Calculated properties

When a C atom (in a molecule with no bond to the surface; bonded to 3 H and C; one of 4 alike) of intact adsorbed Si(OEt)4 on CH3-terminated amorphous SiO2 (4.1 Si-CH3 nm⁻²) (areal coverage of 0.69 per square nanometer) is calculated with r2SCAN on r2SCAN+rVV10 geometries (remark: one small patch, and a learned potential made the glass), the Bader charge on C in the ground state is 0.00 e, the Q_Bader of C (final state, incl. core-hole charge) is -1.12 e, the Bader electrons gained by the adsorbate upon core-hole creation (overestimates the charge transfer) is 0.04 and the peak-to-peak variation of the initial-state carbon 1s shift among like atoms is 0.32 eV.